Relaxed structures from a DFT study of N at the Σ11 (113)[1-10] symmetric tilt grain boundary in fcc Ag

They can include metastable forms and reference structures, such as a clean host or a free molecule. Learned potentials proposed many of the starting structures, and made any amorphous part.

A periodic cell (Ag110N), relaxed in r2SCAN with the first 15 atoms held:
111
Lattice="7.2568 4.8136 0 -7.2568 4.8136 0 0 0 27.5464" pbc="T T T"
Ag -2.177 2.419 0
Ag 0.725 2.419 0
Ag 3.628 2.42 0
Ag -0.726 7.233 0
Ag 2.177 7.233 0
Ag -5.08 5.034 1.37
Ag -2.177 5.034 1.37
Ag 0.726 5.034 1.37
Ag 3.628 5.034 1.37
Ag 6.531 5.034 1.37
Ag -5.08 5.034 26.176
Ag -2.177 5.034 26.176
Ag 0.726 5.034 26.176
Ag 3.628 5.034 26.176
Ag 6.531 5.034 26.176
Ag -3.627 2.834 2.512
Ag -0.725 2.833 2.513
Ag 2.176 2.832 2.513
Ag -2.178 7.648 2.512
Ag 0.726 7.646 2.508
Ag 0.726 0.651 3.803
Ag -3.628 5.463 3.804
Ag -0.726 5.463 3.801
Ag 2.177 5.463 3.801
Ag 5.079 5.464 3.804
Ag -2.176 3.266 5
Ag 0.726 3.267 4.998
Ag 3.627 3.266 4.999
Ag -0.722 8.08 4.99
Ag 2.173 8.08 4.99
Ag -0.726 1.085 6.25
Ag -5.079 5.899 6.25
Ag -2.171 5.897 6.247
Ag 0.725 5.891 6.247
Ag 3.622 5.897 6.247
Ag -3.634 3.71 7.452
Ag -0.727 3.702 7.471
Ag 2.178 3.702 7.471
Ag 5.085 3.71 7.452
Ag 0.726 8.508 7.461
Ag -2.2 1.528 8.703
Ag 0.725 1.503 8.704
Ag -3.607 6.341 8.703
Ag -0.719 6.315 8.714
Ag 2.17 6.315 8.714
Ag -5.072 4.106 9.907
Ag 0.725 4.09 9.935
Ag -2.194 4.156 9.933
Ag 3.644 4.156 9.933
Ag -0.734 8.919 9.907
Ag -0.873 1.965 11.134
Ag 2.323 1.965 11.135
Ag 0.726 6.611 11.195
Ag -2.131 6.758 11.249
Ag 3.582 6.758 11.249
N 0.724 1.476 12.436
Ag -3.621 4.547 12.404
Ag -0.756 4.545 12.443
Ag 2.207 4.545 12.443
Ag 5.072 4.547 12.404
Ag 0.726 9.026 12.361
Ag -2.196 2.39 13.818
Ag -0.746 7.138 13.818
Ag 2.198 7.138 13.818
Ag -3.609 7.204 13.818
Ag 0.726 2.659 14.128
Ag -6.531 4.627 15.133
Ag -3.641 4.606 15.168
Ag 5.093 4.606 15.169
Ag -0.782 4.662 15.246
Ag 2.234 4.662 15.246
Ag 0.726 6.847 16.333
Ag -0.752 1.989 16.411
Ag 2.204 1.989 16.411
Ag -2.197 6.831 16.358
Ag 3.648 6.831 16.358
Ag -5.088 4.188 17.619
Ag 0.726 4.185 17.632
Ag -0.718 9.002 17.619
Ag -2.193 4.193 17.663
Ag 3.645 4.193 17.663
Ag -0.722 6.38 18.822
Ag 2.173 6.38 18.822
Ag -2.183 1.564 18.86
Ag 0.726 1.559 18.855
Ag -3.623 6.378 18.86
Ag -3.64 3.74 20.094
Ag -0.723 3.742 20.091
Ag 2.174 3.742 20.091
Ag 5.092 3.74 20.094
Ag 0.726 8.553 20.087
Ag -0.725 1.112 21.306
Ag -5.08 5.926 21.306
Ag -2.171 5.925 21.299
Ag 0.726 5.929 21.288
Ag 3.623 5.925 21.298
Ag -2.178 3.287 22.554
Ag 0.726 3.291 22.558
Ag 3.629 3.287 22.554
Ag -0.723 8.101 22.558
Ag 2.174 8.101 22.558
Ag 0.726 0.665 23.747
Ag -3.627 5.479 23.748
Ag -0.725 5.478 23.745
Ag 2.176 5.478 23.745
Ag 5.079 5.479 23.748
Ag -3.629 2.839 25.032
Ag -0.725 2.84 25.036
Ag 2.176 2.839 25.036
Ag -2.177 7.652 25.032
Ag 0.725 7.653 25.039

A periodic cell (Ag109N), relaxed in r2SCAN with the first 15 atoms held:
110
Lattice="7.2568 4.8136 0 -7.2568 4.8136 0 0 0 27.5464" pbc="T T T"
Ag -2.177 2.419 0
Ag 0.725 2.419 0
Ag 3.628 2.42 0
Ag -0.726 7.233 0
Ag 2.177 7.233 0
Ag -5.08 5.034 1.37
Ag -2.177 5.034 1.37
Ag 0.726 5.034 1.37
Ag 3.628 5.034 1.37
Ag 6.531 5.034 1.37
Ag -5.08 5.034 26.176
Ag -2.177 5.034 26.176
Ag 0.726 5.034 26.176
Ag 3.628 5.034 26.176
Ag 6.531 5.034 26.176
Ag -3.629 2.834 2.522
Ag -0.726 2.834 2.522
Ag 2.178 2.834 2.521
Ag -2.176 7.648 2.521
Ag 0.726 7.647 2.521
Ag 0.727 0.649 3.818
Ag -3.625 5.462 3.818
Ag -0.729 5.463 3.818
Ag 2.178 5.462 3.819
Ag 5.079 5.464 3.814
Ag -2.178 3.265 5.023
Ag 0.724 3.267 5.016
Ag 3.628 3.265 5.014
Ag -0.723 8.079 5.015
Ag 2.178 8.08 5.019
Ag -0.727 1.08 6.276
Ag -5.075 5.897 6.28
Ag -2.176 5.899 6.285
Ag 0.725 5.896 6.279
Ag 3.629 5.895 6.282
Ag -3.628 3.709 7.497
Ag -0.724 3.704 7.494
Ag 2.178 3.702 7.49
Ag 5.081 3.704 7.483
Ag 0.727 8.514 7.494
Ag 0.722 1.51 8.739
Ag -2.178 1.52 8.757
Ag -3.626 6.333 8.767
Ag -0.724 6.327 8.762
Ag 2.182 6.336 8.752
Ag -5.079 4.141 9.971
Ag -2.175 4.136 9.967
Ag 0.735 4.136 9.955
Ag 3.632 4.13 9.953
Ag -0.732 8.938 9.951
Ag -0.71 1.942 11.24
Ag 2.167 1.969 11.243
Ag 0.725 6.771 11.245
Ag -2.193 6.787 11.261
Ag 3.629 6.777 11.255
Ag -0.66 4.526 12.376
Ag -6.54 4.557 12.408
Ag -3.671 4.601 12.391
Ag 2.21 4.555 12.406
Ag 5.066 4.58 12.393
Ag -2.167 2.294 13.777
Ag 0.799 2.343 13.775
N -2.139 5.51 13.796
Ag 2.171 7.164 13.776
Ag -0.765 7.276 13.769
Ag -6.545 4.554 15.143
Ag 2.209 4.55 15.143
Ag 5.066 4.572 15.148
Ag -0.655 4.508 15.179
Ag -3.682 4.58 15.165
Ag -0.714 1.931 16.313
Ag 2.166 1.961 16.305
Ag -2.196 6.774 16.275
Ag 0.723 6.765 16.301
Ag 3.629 6.764 16.297
Ag -5.084 4.131 17.582
Ag -2.177 4.126 17.583
Ag 0.738 4.127 17.597
Ag 3.632 4.12 17.592
Ag -0.737 8.928 17.594
Ag -2.179 1.512 18.795
Ag 0.721 1.501 18.81
Ag -3.627 6.324 18.778
Ag -0.726 6.319 18.784
Ag 2.179 6.327 18.796
Ag -3.629 3.702 20.051
Ag -0.726 3.697 20.053
Ag 2.179 3.696 20.058
Ag 5.08 3.698 20.064
Ag 0.724 8.508 20.054
Ag -0.728 1.075 21.271
Ag -5.074 5.89 21.268
Ag -2.177 5.894 21.261
Ag 0.723 5.89 21.269
Ag 3.628 5.89 21.265
Ag -2.178 3.261 22.526
Ag 0.723 3.261 22.531
Ag 3.628 3.261 22.532
Ag -0.724 8.074 22.532
Ag 2.178 8.075 22.527
Ag 0.727 0.646 23.728
Ag -3.624 5.459 23.73
Ag -0.73 5.459 23.729
Ag 2.177 5.461 23.728
Ag 5.079 5.462 23.731
Ag -3.629 2.832 25.024
Ag -0.726 2.833 25.025
Ag 2.179 2.83 25.026
Ag -2.177 7.647 25.025
Ag 0.725 7.643 25.026

A slab (Ag110N), relaxed in r2SCAN with the first 15 atoms held:
111
Lattice="7.2568 4.8136 0 -7.2568 4.8136 0 0 0 38.93" pbc="T T F"
Ag -5.083 5.06 18.712
Ag -2.18 5.059 18.712
Ag 0.723 5.059 18.712
Ag 3.626 5.059 18.712
Ag 6.528 5.059 18.712
Ag -2.18 2.446 20.096
Ag 0.723 2.446 20.096
Ag 3.626 2.447 20.096
Ag -0.729 7.26 20.096
Ag 2.174 7.26 20.096
Ag -5.083 5.065 21.46
Ag -2.18 5.065 21.46
Ag 0.723 5.065 21.46
Ag 3.626 5.065 21.46
Ag 6.528 5.065 21.46
Ag -2.189 2.403 6.512
Ag 0.613 2.489 6.471
Ag 3.735 2.489 6.471
Ag -0.719 7.217 6.512
Ag 2.174 7.175 6.521
N -5.083 5.846 6.612
Ag -6.58 4.572 7.591
Ag -3.585 4.572 7.591
Ag -0.729 4.617 7.61
Ag 2.174 4.612 7.613
Ag 5.078 4.617 7.61
Ag -0.735 1.976 8.913
Ag 2.174 1.976 8.905
Ag -2.173 6.79 8.913
Ag 0.72 6.769 8.908
Ag 3.629 6.769 8.908
Ag -5.083 4.162 10.117
Ag -2.186 4.176 10.117
Ag 0.724 4.168 10.128
Ag 3.624 4.168 10.128
Ag -0.722 8.99 10.117
Ag -2.173 1.551 11.361
Ag 0.728 1.554 11.36
Ag -3.636 6.368 11.36
Ag -0.735 6.364 11.361
Ag 2.174 6.368 11.362
Ag -3.629 3.744 12.596
Ag -0.728 3.739 12.603
Ag 2.174 3.743 12.604
Ag 5.076 3.739 12.603
Ag 0.721 8.558 12.596
Ag -0.73 1.116 13.826
Ag -5.083 5.928 13.823
Ag -2.178 5.93 13.826
Ag 0.723 5.931 13.819
Ag 3.626 5.931 13.819
Ag -2.183 3.297 15.075
Ag 0.723 3.296 15.075
Ag 3.625 3.296 15.075
Ag -0.725 8.11 15.074
Ag 2.174 8.109 15.077
Ag 0.725 0.677 16.274
Ag -3.634 5.49 16.274
Ag -0.729 5.488 16.274
Ag 2.174 5.491 16.272
Ag 5.077 5.488 16.274
Ag -3.63 2.857 17.572
Ag -0.728 2.857 17.568
Ag 2.174 2.859 17.571
Ag -2.18 7.67 17.568
Ag 0.722 7.671 17.572
Ag -3.631 2.868 22.61
Ag -0.729 2.868 22.611
Ag 2.174 2.87 22.61
Ag -2.18 7.682 22.611
Ag 0.722 7.682 22.61
Ag 0.723 0.687 23.897
Ag -3.632 5.5 23.897
Ag -0.728 5.5 23.896
Ag 2.174 5.501 23.898
Ag 5.076 5.5 23.897
Ag -2.18 3.309 25.103
Ag 0.723 3.309 25.103
Ag 3.625 3.309 25.103
Ag -0.729 8.123 25.103
Ag 2.174 8.122 25.103
Ag -0.728 1.13 26.35
Ag -5.083 5.943 26.353
Ag -2.18 5.943 26.35
Ag 0.722 5.943 26.352
Ag 3.626 5.943 26.352
Ag -3.631 3.752 27.573
Ag -0.729 3.752 27.573
Ag 2.174 3.752 27.574
Ag 5.077 3.752 27.573
Ag 0.723 8.565 27.573
Ag -2.18 1.558 28.816
Ag 0.722 1.558 28.816
Ag -3.63 6.372 28.816
Ag -0.729 6.371 28.816
Ag 2.174 6.371 28.817
Ag -5.083 4.16 30.027
Ag -2.18 4.16 30.027
Ag 0.722 4.161 30.027
Ag 3.626 4.161 30.027
Ag -0.729 8.974 30.027
Ag -0.729 2.003 31.329
Ag 2.174 2.002 31.327
Ag -2.18 6.816 31.329
Ag 0.722 6.816 31.329
Ag 3.626 6.816 31.329
Ag -6.535 4.622 32.401
Ag -3.631 4.622 32.401
Ag -0.729 4.622 32.402
Ag 2.174 4.622 32.401
Ag 5.077 4.622 32.402

A slab (Ag109N), relaxed in r2SCAN with the first 15 atoms held:
110
Lattice="7.2568 4.8136 0 -7.2568 4.8136 0 0 0 38.93" pbc="T T F"
Ag -5.083 5.06 18.712
Ag -2.18 5.059 18.712
Ag 0.723 5.059 18.712
Ag 3.626 5.059 18.712
Ag 6.528 5.059 18.712
Ag -2.18 2.446 20.096
Ag 0.723 2.446 20.096
Ag 3.626 2.447 20.096
Ag -0.729 7.26 20.096
Ag 2.174 7.26 20.096
Ag -5.083 5.065 21.46
Ag -2.18 5.065 21.46
Ag 0.723 5.065 21.46
Ag 3.626 5.065 21.46
Ag 6.528 5.065 21.46
Ag -2.18 2.424 6.534
Ag 0.723 2.423 6.533
Ag 3.625 2.422 6.532
Ag -0.729 7.236 6.532
Ag 2.174 7.237 6.533
Ag -6.534 4.616 7.611
Ag -3.631 4.617 7.611
Ag -0.729 4.617 7.611
Ag 2.174 4.616 7.611
Ag 5.077 4.616 7.613
Ag -0.728 1.962 8.907
Ag 2.174 1.962 8.907
Ag -2.18 6.776 8.906
Ag 0.723 6.776 8.907
Ag 3.625 6.775 8.907
Ag -5.083 4.173 10.127
Ag -2.18 4.172 10.127
Ag 0.722 4.173 10.127
Ag 3.625 4.173 10.128
Ag -0.728 8.986 10.128
Ag -2.18 1.556 11.358
Ag 0.723 1.557 11.359
Ag -3.631 6.37 11.356
Ag -0.729 6.37 11.356
Ag 2.174 6.37 11.359
Ag -3.632 3.745 12.602
Ag -0.729 3.745 12.602
Ag 2.174 3.745 12.602
Ag 5.077 3.744 12.601
Ag 0.723 8.558 12.602
Ag -0.729 1.119 13.818
Ag -5.082 5.932 13.818
Ag -2.18 5.932 13.817
Ag 0.721 5.933 13.818
Ag 3.626 5.933 13.818
Ag -2.18 3.299 15.081
Ag 0.723 3.298 15.081
Ag 3.626 3.297 15.08
Ag -0.729 8.111 15.08
Ag 2.174 8.111 15.081
Ag 0.723 0.677 16.273
Ag -3.631 5.492 16.275
Ag -0.729 5.492 16.275
Ag 2.174 5.491 16.273
Ag 5.077 5.491 16.276
Ag -3.631 2.858 17.57
Ag -0.729 2.858 17.57
Ag 2.173 2.858 17.569
Ag -2.18 7.673 17.568
Ag 0.724 7.672 17.57
Ag -3.631 2.869 22.612
Ag -0.729 2.869 22.612
Ag 2.175 2.87 22.613
Ag -2.18 7.682 22.622
Ag 0.722 7.683 22.614
Ag 0.718 0.689 23.899
Ag -3.634 5.503 23.903
Ag -0.726 5.503 23.903
Ag 2.179 5.502 23.899
Ag 5.077 5.503 23.899
Ag -2.18 3.313 25.094
Ag 0.72 3.307 25.093
Ag 3.622 3.316 25.105
Ag -0.725 8.129 25.105
Ag 2.177 8.121 25.093
Ag -5.094 5.937 26.347
Ag -2.18 5.949 26.345
Ag 0.734 5.938 26.347
Ag -0.74 1.133 26.369
Ag 3.637 5.947 26.369
Ag -3.625 3.747 27.57
Ag -0.735 3.747 27.57
Ag 2.171 3.746 27.578
Ag 5.077 3.755 27.581
Ag 0.726 8.56 27.578
Ag 0.715 1.55 28.822
Ag -3.637 6.376 28.807
Ag -0.723 6.376 28.807
Ag 2.182 6.364 28.823
Ag -2.18 1.575 28.872
Ag -5.07 4.16 30.013
Ag -2.18 4.173 30.035
Ag 0.71 4.16 30.013
Ag 3.596 4.14 30.071
Ag -0.699 8.954 30.071
N 5.077 5.437 31.088
Ag 2.192 2.008 31.316
Ag -2.18 6.84 31.293
Ag 0.705 6.822 31.316
Ag -0.618 2.062 31.458
Ag 3.515 6.875 31.458
Ag -6.399 4.6 32.401
Ag 2.039 4.6 32.401
Ag -3.598 4.685 32.423
Ag -0.762 4.685 32.423

A slab (Ag110N), relaxed in r2SCAN with the first 15 atoms held:
111
Lattice="7.2568 4.8136 0 -7.2568 4.8136 0 0 0 38.93" pbc="T T F"
Ag -5.083 5.06 18.712
Ag -2.18 5.059 18.712
Ag 0.723 5.059 18.712
Ag 3.626 5.059 18.712
Ag 6.528 5.059 18.712
Ag -2.18 2.446 20.096
Ag 0.723 2.446 20.096
Ag 3.626 2.447 20.096
Ag -0.729 7.26 20.096
Ag 2.174 7.26 20.096
Ag -5.083 5.065 21.46
Ag -2.18 5.065 21.46
Ag 0.723 5.065 21.46
Ag 3.626 5.065 21.46
Ag 6.528 5.065 21.46
Ag -2.18 2.424 6.533
Ag 0.722 2.424 6.535
Ag 3.626 2.424 6.535
Ag -0.728 7.238 6.533
Ag 2.174 7.238 6.535
Ag -6.534 4.617 7.612
Ag -3.631 4.617 7.612
Ag -0.729 4.618 7.611
Ag 2.174 4.618 7.612
Ag 5.077 4.618 7.611
Ag -0.729 1.963 8.908
Ag 2.174 1.962 8.908
Ag -2.179 6.777 8.908
Ag 0.722 6.776 8.908
Ag 3.626 6.776 8.908
Ag -5.083 4.172 10.128
Ag -2.18 4.174 10.128
Ag 0.722 4.173 10.127
Ag 3.626 4.173 10.127
Ag -0.729 8.987 10.128
Ag -2.18 1.557 11.358
Ag 0.723 1.556 11.358
Ag -3.631 6.37 11.358
Ag -0.728 6.371 11.358
Ag 2.174 6.37 11.358
Ag -3.632 3.745 12.602
Ag -0.729 3.745 12.602
Ag 2.174 3.745 12.601
Ag 5.077 3.745 12.602
Ag 0.723 8.559 12.602
Ag -0.729 1.119 13.818
Ag -5.083 5.933 13.818
Ag -2.18 5.933 13.819
Ag 0.723 5.933 13.819
Ag 3.625 5.933 13.819
Ag -2.18 3.298 15.08
Ag 0.722 3.299 15.079
Ag 3.626 3.299 15.079
Ag -0.728 8.112 15.08
Ag 2.174 8.113 15.08
Ag 0.722 0.679 16.275
Ag -3.631 5.492 16.275
Ag -0.728 5.492 16.275
Ag 2.174 5.492 16.274
Ag 5.077 5.492 16.275
Ag -3.632 2.859 17.568
Ag -0.728 2.859 17.568
Ag 2.174 2.859 17.567
Ag -2.181 7.672 17.567
Ag 0.723 7.672 17.568
Ag -3.63 2.868 22.616
Ag -0.73 2.868 22.612
Ag 2.174 2.865 22.607
Ag -2.178 7.682 22.613
Ag 0.722 7.682 22.616
Ag 0.724 0.684 23.902
Ag -3.633 5.498 23.902
Ag -0.732 5.497 23.903
Ag 2.174 5.499 23.898
Ag 5.081 5.497 23.903
Ag -2.181 3.304 25.107
Ag 0.725 3.305 25.095
Ag 3.624 3.305 25.096
Ag -0.727 8.117 25.107
Ag 2.174 8.123 25.106
Ag 0.724 5.94 26.348
Ag 3.625 5.94 26.348
Ag -0.72 1.126 26.356
Ag -5.082 5.941 26.367
Ag -2.188 5.939 26.356
Ag -0.721 3.745 27.566
Ag 2.174 3.744 27.567
Ag 5.07 3.745 27.566
Ag -3.632 3.761 27.588
Ag 0.724 8.575 27.588
Ag -2.176 1.549 28.799
Ag -0.732 6.363 28.799
Ag 2.174 6.39 28.801
Ag 0.731 1.556 28.854
Ag -3.64 6.37 28.854
Ag -2.152 4.149 30.026
Ag 0.746 4.16 30.019
Ag 3.602 4.16 30.019
Ag -0.756 8.962 30.026
Ag -5.082 4.177 30.074
Ag -0.767 1.985 31.324
Ag -2.141 6.798 31.324
Ag 0.715 6.805 31.289
Ag 3.633 6.805 31.289
Ag 2.174 2.088 31.435
Ag -0.661 4.584 32.41
Ag 5.01 4.584 32.41
Ag 2.174 4.698 32.435
Ag -6.722 4.523 32.481
Ag -3.443 4.522 32.481
N -5.082 5.593 33.077
